Calculated properties

Calculations on Zr3Ti3Ga2 (space group P-6m2, hexagonal) (constrained to the Zr3Ti3Sn2 lattice) with GGA-PBEsol (remark: doubtful: the average over energy may be far from the value at the Fermi level itself, and can even change the other way) yield an electronic density of states near the Fermi level (within about 0.2 eV) of 0.972 states/eV per atom.
With r²SCAN, we obtain for Mo2ZrTiSi4 (space group Pm, monoclinic) an electronic density of states near the Fermi level (within about 0.2 eV) of 0.659 states/eV per atom.
With GGA-PBEsol, we obtain for Nb2W4Mo3 (space group P-3m1, trigonal) an electronic density of states near the Fermi level (within about 0.2 eV) of 0.498 states/eV per atom.
With LDA, we obtain for Ta5Mn4Ni (space group P4/mmm, tetragonal) (under 8 GPa pressure) an electronic density of states near the Fermi level (within about 0.2 eV) of 0.579 states/eV per atom.
With r²SCAN, we obtain for HfZrNi2Au (space group Cmmm, orthorhombic) ((001) plane strained biaxially by -1%) (remark: doubtful) an electronic density of states near the Fermi level (within about 0.2 eV) of 0.575 states/eV per atom.
Calculations on SrCu2O3 (space group Cmmm) (-1.5% uniaxial strain along [001]) with LDA yield an electronic density of states near the Fermi level (within about 0.2 eV) of 0.307 states/eV per atom.
Calculations on Ni (space group Fm-3m) (-1.5% uniaxial strain along [111]) with r2SCAN+SOC yield an electronic density of states near the Fermi level (within about 0.2 eV) of 1.283 states/eV per atom, a largest local spin magnetic moment μ_spin of 0.731 μB and a largest absolute orbital contribution to an atom's magnetic moment of 0.048 μB. Experimentally, unstrained Ni (fcc, Fm-3m) has an ordered moment of 0.6 μB (for Ni, 0 K, neutron diffraction).
With PBEsol+SOC, we obtain for Y2CoTiO6 (space group R-3, rhombohedral) (remark: doubtful) an electronic density of states near the Fermi level (within about 0.2 eV) of 0.773 states/eV per atom, a largest local spin magnetic moment μ_spin of 1.604 μB and a largest absolute orbital contribution to an atom's magnetic moment of 0.120 μB.
With HSE, we obtain for Mn8Ge (space group I4/mmm) an electronic density of states near the Fermi level (within about 0.2 eV) of 0.514 states/eV per atom.
With WC, we obtain for LaGaPBi (space group C222_1, orthorhombic) (remark: doubtful) an electronic density of states near the Fermi level (within about 0.2 eV) of 0.051 states/eV per atom.
With WC, we obtain for CrB-type ScSi ((100) plane strained biaxially by +2%) an electronic density of states near the Fermi level (within about 0.2 eV) of 0.565 states/eV per atom, a Fermi-surface average of v_F of 4.065 10⁵ m/s, an E(ε) − E(0) of 9.695 meV/atom and a mean in-plane stress (negative in compression) of 4.078 GPa.
Calculations on IrCu5 (space group R32, rhombohedral) (-2.25% biaxial (10-10) strain at constant perpendicular cell length) with GGA-PBEsol yield an electronic density of states near the Fermi level (within about 0.2 eV) of 0.463 states/eV per atom, an E(ε) − E(0) of 17.46 meV/atom and a mean in-plane stress (negative in compression) of -11.08 GPa.
Calculations on MnAu2Sn (space group Fm-3m) (+0.75% uniaxial strain along [111]) with GGA-PBEsol yield an electronic density of states near the Fermi level (within about 0.2 eV) of 0.314 states/eV per atom, a Fermi-surface average of v_F of 7.848 10⁵ m/s, a spin polarization around the Fermi energy of -36.72 %, a largest local spin magnetic moment μ_spin of 3.901 μB, a magnetocrystalline anisotropy per atom (positive favours an easy axis over an easy plane) of 0.021 meV/atom and a MCA energy density (+ easy axis, − easy plane) of 0.183 MJ/m³.
With MS1, we obtain for Hf3Ta3Si4 (space group Amm2, orthorhombic) an electronic density of states near the Fermi level (within about 0.2 eV) of 0.297 states/eV per atom.
With vdW-DF-C09, we obtain for Sc2PtCu2 (space group I4/mmm) (-2.4% uniaxial strain along [110], other dimensions held) an electronic density of states near the Fermi level (within about 0.2 eV) of 0.383 states/eV per atom.
Calculations on hcp Gd (space group P6_3/mmc, hexagonal) with GGA-PBEsol yield an electronic density of states near the Fermi level (within about 0.2 eV) of 1.776 states/eV per atom, a Fermi-surface average of v_F of 2.153 10⁵ m/s, a spin polarization around the Fermi energy of -32.56 % and a largest local spin magnetic moment μ_spin of 7.009 μB. Experimentally, it has an ordered moment of 6.44 μB (single crystal, for Gd, local 4f moment by spin density integration, below saturation at unstated measurement temperature, excludes conduction electron polarization, polarized neutron diffraction).
Calculations on Ru2CoAgAl6 (space group Amm2, orthorhombic) with r²SCAN yield an electronic density of states near the Fermi level (within about 0.2 eV) of 0.354 states/eV per atom.
Calculations on 1T-TiS2 (uniaxial [0001] strain of -2%) with LDA yield an electronic density of states near the Fermi level (within about 0.2 eV) of 0.222 states/eV per atom, a Fermi-surface average of v_F of 3.793 10⁵ m/s, an E(ε) − E(0) of 1.672 meV/atom and a uniaxial stress (tension positive) of -1.605 GPa.
Calculations on distorted 1T-NbTe2 ((010) plane strained biaxially by +3%) with GGA-PBEsol yield an electronic density of states near the Fermi level (within about 0.2 eV) of 0.412 states/eV per atom, an E(ε) − E(0) of 10.79 meV/atom and a mean in-plane stress (negative in compression) of 2.400 GPa.
With vdW-DF-cx, we obtain for MgHf2Pt4Zn (space group R-3m) (+1.2% uniaxial strain along [0001]) an electronic density of states near the Fermi level (within about 0.2 eV) of 0.496 states/eV per atom.
With r²SCAN, we obtain for Sc6O (space group P-31m) an electronic density of states near the Fermi level (within about 0.2 eV) of 1.436 states/eV per atom.
Calculations on MnFeIr2Co2Pb2 (space group P-4m2, tetragonal) (constrained to the MnFeIr2Co2Ga2 lattice) with GGA-PBEsol yield an electronic density of states near the Fermi level (within about 0.2 eV) of 1.191 states/eV per atom, a spin polarization around the Fermi energy of -66.05 % and a largest local spin magnetic moment μ_spin of 3.249 μB.
With mBEEF, we obtain for CoIrGe2 (space group P2_1, monoclinic) (uniaxial [001] strain of +0.8%) an electronic density of states near the Fermi level (within about 0.2 eV) of 0.323 states/eV per atom.
Calculations on Hf2IrSi2 (space group C2/m, monoclinic) (under 2 GPa pressure) with LDA yield an electronic density of states near the Fermi level (within about 0.2 eV) of 0.470 states/eV per atom.